{"compound": "TiNbTc", "space_group": "P3m1", "system": "(01-11) surface", "method": "r2SCAN", "surface energy [J/m²]": 2.4}
{"compound": "GaAl2Sb3", "space_group": "Pmn21", "system": "(100) surface", "method": "r2SCAN+rVV10", "surface energy [J/m²]": 0.7}
{"compound": "LaAl3(11-24) surface", "space_group": "No. 194", "method": "r2SCAN", "surface energy [J/m²]": 1.0}
{"compound": "InVO2(001) surface", "space_group": "No. 12", "method": "r2SCAN", "surface energy [J/m²]": 0.5}
{"compound": "Be8BCl3F16(101) surface", "space_group": "No. 25", "method": "r2SCAN", "surface energy [J/m²]": 0.4}
{"compound": "BeSi30N40", "space_group": "Pm", "system": "(010) surface", "method": "r2SCAN", "surface energy [J/m²]": 2.2}
{"compound": "Th2Cu3Ag(0001) surface", "space_group": "No. 191", "method": "r2SCAN", "surface energy [J/m²]": 1.4}
{"compound": "Gd3InO6(12-32) surface", "space_group": "No. 148", "method": "r2SCAN", "surface energy [J/m²]": 1.3}
{"compound": "PtRuP8F24(010) surface", "space_group": "No. 35", "method": "r2SCAN+rVV10", "surface energy [J/m²]": 0.1}
{"compound": "Zn2Ti3Ta2O13(001) surface", "space_group": "No. 2", "method": "r2SCAN", "surface energy [J/m²]": 1.1}
{"compound": "Y3NTe3(11-1) surface", "space_group": "No. 14", "method": "r2SCAN+rVV10", "surface energy [J/m²]": 0.7}
{"compound": "AlNbO3(10-12) surface", "space_group": "No. 189", "method": "r2SCAN", "surface energy [J/m²]": 2.1}
{"compound": "YPdAu(112) surface", "space_group": "No. 107", "method": "r2SCAN", "surface energy [J/m²]": 1.2}
{"compound": "AcCl3(23-50) surface", "space_group": "No. 176", "method": "r2SCAN+rVV10", "surface energy [J/m²]": 0.3}
{"compound": "Cu5ZnSe4(001) surface", "space_group": "No. 81", "method": "r2SCAN", "surface energy [J/m²]": 0.4}
{"compound": "NaCa12Sn4SbTe18(310) surface", "space_group": "No. 8", "method": "r2SCAN", "surface energy [J/m²]": 0.4}
{"compound": "La4NiBi2", "space_group": "I-42d", "system": "(213) surface, no spin", "method": "PBEsol", "surface energy [J/m²]": 0.9}
{"compound": "lithiotantite (LiTa3O8)", "system": "(21-2) surface plane", "method": "r2SCAN", "surface energy [J/m²]": 1.1}
{"compound": "cubic pyrochlore Ca2Ta2O7(111) surface", "method": "r2SCAN", "surface energy [J/m²]": 1.6}
{"compound": "Cu2Al2SeS3(20-1) surface", "space_group": "No. 5", "method": "r2SCAN", "surface energy [J/m²]": 0.6}
{"compound": "TiMo2Au(001) surface", "space_group": "No. 129", "method": "r2SCAN", "surface energy [J/m²]": 1.5}
{"compound": "K2Sr14Ge3Te9(001) surface", "space_group": "No. 1", "method": "r2SCAN+rVV10", "remark": "may be polar", "surface energy [J/m²]": 0.6}
{"compound": "Rb2Na(11-22) surface", "space_group": "No. 194", "method": "r2SCAN+rVV10", "remark": "perhaps lowered by a distortion", "surface energy [J/m²]": 0.1}
{"compound": "Rb6Bi7Te14(01-13) surface", "space_group": "No. 164", "method": "r2SCAN+rVV10", "surface energy [J/m²]": 0.4}